{"formula": "tetragonal AuAlTe2", "sg": "I-42d", "xc": "r2SCAN+rVV10", "net magnetic moment [μB per atom]": 0.0}
{"formula": "triclinic FeTiMo15S31", "sg": "P1", "xc": "r2SCAN meta-GGA", "remark": "the magnetic order is undecided", "net magnetic moment [μB per atom]": 0.1}
{"formula": "cubic CsAlO2", "sg": "Fd-3m", "xc": "r2SCAN+rVV10", "net magnetic moment [μB per atom]": 0.0}
{"formula": "TaSe2", "sg": "R-3m", "xc": "r2SCAN+D4", "net magnetic moment [μB per atom]": 0.0}
{"formula": "tetragonal CoFeN2", "sg": "I-42d", "xc": "r2SCAN meta-GGA", "net magnetic moment [μB per atom]": 0.0}
{"formula": "ScP", "sg": "F-43m", "xc": "r2SCAN+rVV10", "net magnetic moment [μB per atom]": 0.0}
{"formula": "rhombohedral ScAl13As14", "sg": "R3", "xc": "r2SCAN+rVV10", "net magnetic moment [μB per atom]": 0.0}
{"formula": "cubic Zr6Pd16Al7", "sg": "Fm-3m", "xc": "r2SCAN meta-GGA", "net magnetic moment [μB per atom]": 0.0}
{"formula": "rhombohedral CaNbF6", "sg": "R-3m", "xc": "r2SCAN meta-GGA", "remark": "the magnetic order is undecided", "net magnetic moment [μB per atom]": 0.1}
{"formula": "tetragonal ordered Cs0.5Na0.5HfTa16Bi2", "sg": "P4/mmm", "xc": "r2SCAN+rVV10", "net magnetic moment [μB per atom]": 0.0}
{"formula": "orthorhombic CdAl2Te4", "sg": "Pmn2_1", "xc": "r2SCAN+rVV10", "net magnetic moment [μB per atom]": 0.0}
{"formula": "trigonal TaTeSe", "sg": "P-3m1", "xc": "r2SCAN+rVV10", "net magnetic moment [μB per atom]": 0.0}
{"formula": "trigonal K2Pt7In2Sn6", "sg": "P-3m1", "xc": "r2SCAN+rVV10", "net magnetic moment [μB per atom]": 0.0}
{"formula": "monoclinic CaSc2HfTe6", "sg": "C2/m", "xc": "r2SCAN+rVV10", "net magnetic moment [μB per atom]": 0.0}
{"formula": "CaCu2O3", "sg": "Pmmn", "xc": "r2SCAN+U", "net magnetic moment [μB per atom]": 0.0}
{"formula": "triclinic Cu17S8", "sg": "P-1", "xc": "r2SCAN meta-GGA", "net magnetic moment [μB per atom]": 0.0}
{"formula": "cubic Fe2OsIr", "sg": "Fm-3m", "xc": "r2SCAN meta-GGA", "net magnetic moment [μB per atom]": 0.0}
{"formula": "tetragonal V5FeNi2", "sg": "P-4m2", "xc": "r2SCAN meta-GGA", "net magnetic moment [μB per atom]": 0.0}
{"formula": "cubic MgHf3N4", "sg": "Pm-3m", "xc": "r2SCAN meta-GGA", "net magnetic moment [μB per atom]": 0.0}
{"formula": "Na3In2P3", "sg": "Cmc21", "xc": "r2SCAN+rVV10", "net magnetic moment [μB per atom]": 0.0}
{"formula": "Sr4Mg3", "sg": "I4/mmm", "xc": "r2SCAN meta-GGA", "net magnetic moment [μB per atom]": 0.0}
{"formula": "hexagonal La3CuSiS7", "sg": "P6_3", "xc": "HSE06 hybrid DFT", "net magnetic moment [μB per atom]": 0.0}
{"formula": "orthorhombic La3InTe5", "sg": "Cmcm", "xc": "r2SCAN+rVV10", "net magnetic moment [μB per atom]": 0.0}
{"formula": "TiV4RuAg2", "sg": "P4/nmm", "xc": "DFT (PBEsol)", "net magnetic moment [μB per atom]": 0.0}
{"formula": "tetragonal Rb2MgHfO2F4", "sg": "P4/mmm", "xc": "r2SCAN meta-GGA", "net magnetic moment [μB per atom]": 0.0}
{"formula": "CoNi3Si8", "sg": "I4/mmm", "xc": "r2SCAN meta-GGA", "net magnetic moment [μB per atom]": 0.0}
{"formula": "tetragonal Ag11Cu4Ta4SbTe20", "sg": "P-4", "xc": "r2SCAN+rVV10", "net magnetic moment [μB per atom]": 0.0}
{"formula": "triclinic KSnF3", "sg": "P-1", "xc": "r2SCAN+rVV10", "net magnetic moment [μB per atom]": 0.0}
{"formula": "trigonal CsHf8N11", "sg": "P-3m1", "xc": "r2SCAN meta-GGA", "net magnetic moment [μB per atom]": 0.0}
{"formula": "orthorhombic Ta3OsSi3", "sg": "Cmcm", "xc": "r2SCAN meta-GGA", "net magnetic moment [μB per atom]": 0.0}
{"formula": "monoclinic In4O5(NO3)2", "sg": "P2/c", "xc": "rev-vdW-DF2", "net magnetic moment [μB per atom]": 0.0}
{"formula": "triclinic Li18Cd11Sn9SbHS39", "sg": "P1", "xc": "r2SCAN meta-GGA", "net magnetic moment [μB per atom]": 0.0}